Simulation summary

* trigonal Al3As2P in P3m1, No. 156: DFT (LDA) ΔH_f -0.5 eV per atom
* Pt3Pd in Cmmm, -0.5% uniaxial strain along [100]: CHGNet 0.3.0 (machine-learned potential) cell volume per atom 16 Å³/atom
* orthorhombic Pb2BiTaO6 in Pmna, No. 53: vdW-DF-C09 (remark: without LO-TO splitting) highest optical phonon frequency at Γ 744 cm⁻¹
* MoSe2, 2D slab, +2% uniaxial strain in its plane, at right angles to a shortest lattice vector, other dimensions held: DFT-HSE06 E_vac − E_CBM 3.8 eV
* orthorhombic ZrTi2VSi4 in Pmmm, No. 47, at 10 GPa: DFT-r2SCAN N(E) within ~0.2 eV of E_F 0.496 states/eV per atom
* orthorhombic WMoGeSi3 in Amm2, No. 38, -0.75% uniaxial strain along [010]: DFT-PBE cell parameter a 4.607 angstrom, lattice constant b 4.565 angstrom, lattice parameter c 7.978 angstrom, D_calc 8.643 g cm⁻³, average nearest-neighbor distance 2.620 angstrom, minimum first-shell coordination distance d_min of Ge 2.640 angstrom
* trigonal MgGeNP in P3m1, No. 156, +1% uniaxial strain along [11-20]: DFT-PBEsol average transverse strain -0.219 %
* rhombohedral PbCdSeTe in R3m, No. 160: PET-MAD-S 1.6 (machine-learned potential) ΔH_f -0.6 eV per atom
* rock-salt LiCl in Fm-3m, No. 225, +2% biaxial strain in the (001) plane: DFT-PBEsol electron effective mass m* 0.46 m_e
* hexagonal Pd2Ge in P63/mmc, No. 194, on the lattice of Ni2Ge: DFT-PBEsol N(E) within ~0.2 eV of E_F 0.330 states/eV per atom
* monoclinic GaAlSe3 in C2/m, No. 12: PET-MAD-S 1.6 (machine-learned potential) cell volume per atom 22 Å³/atom
* rhombohedral CdZn2Al2O6 in R3m, No. 160: DFT-PBE electron effective mass m* 0.28 m_e
* wurtzite ZnSe in P63mc, No. 186: PBE0 calculated band gap E_g 2.9 eV; vs observed: band gap 2.8 eV (wurtzite, 0 K, direct)
* V2W2CN3 in Pmm2, +2% biaxial strain in the (001) plane: optB88-vdW calculated band gap E_g 0.0 eV
* MgSnSb2 in R3m: PBE+D3(BJ) ΔH_f 0.0 eV per atom
* tetragonal Th2Pd in I4/mcm, No. 140, on the lattice of Th2Cu: DFT-r2SCAN average nearest-neighbor distance 3.016 angstrom, mean Pd-site bond distance (CN = 10) 3.048 angstrom
* GaTe, 2D slab: DFT (LDA) valence band maximum below the vacuum level 5.5 eV
* rhombohedral In3GaAl4O12 in R3, No. 146, at 10 GPa: DFT-PBEsol cell volume per atom 9 Å³/atom
* orthorhombic NbTi3O8 in C222, No. 21, +1.5% shear strain between [100] and [010]: DFT-PBE net magnetization 0.0 μ_B/atom
* tetragonal TlAsGe2N4 in I-4, No. 82, at 4 GPa: PET-OMat-S (machine-learned potential) cell volume per atom 14 Å³/atom
* tetragonal Na2PtH4 in I4/mmm, No. 139, +3% biaxial strain in the (100) plane: PET-OMAD-S (machine-learned potential) strain energy 3.584 meV atom⁻¹, direction-averaged in-plane stress σ_ip (positive for tension) 1.402 GPa
* orthorhombic HfTa3C4 in Pmmm, No. 47: DFT-r2SCAN (remark: doubtful: it includes the strain energy of another functional's geometry) ΔH_f -0.9 eV per atom
* rhombohedral YLu2ScO6 in R3, No. 146: DFT-r2SCAN cell volume per atom 14 Å³/atom
* L10 AuCu in P4/mmm, No. 123: MS2 (remark: doubtful) ⟨v_F⟩ 11.05 10⁵ m/s
* rhombohedral Bi3SbS6 in R-3m, No. 166: r2SCAN+D3(BJ) (remark: doubtful: it includes the strain energy of another functional's geometry) ΔH_f -0.4 eV per atom
* ZrTi7Si8 in Amm2, -2.4% biaxial strain in the (100) plane, other dimensions held: DFT-PBE N(E) within ~0.4 eV of E_F 0.562 states/eV per atom
* monoclinic YSc4InN6 in Cm, No. 8, +3.6% shear strain between [010] and [001]: DFT-r2SCAN calculated band gap E_g 1.0 eV
* monoclinic AlNbO4 in P21/c, No. 14, at 3 GPa: DFT-r2SCAN directionally averaged hole effective mass (harmonic mean) 1.583 m_e
* L11 NiCu: MEAM (force field) cell volume per atom 11 Å³/atom
* CuAlTi2O6 in P4/mmm: DFT-PBE ΔH_f -1.9 eV per atom
* cubic Mo7W in Im-3m, No. 229: SCAN cell volume per atom 16 Å³/atom
* cristobalite-like BPO4, -0.8% biaxial strain in the (001) plane: MACE-MPA-0+D3(BJ) (machine-learned potential) strain energy 0.294 meV atom⁻¹, direction-averaged in-plane stress σ_ip (positive for tension) -0.575 GPa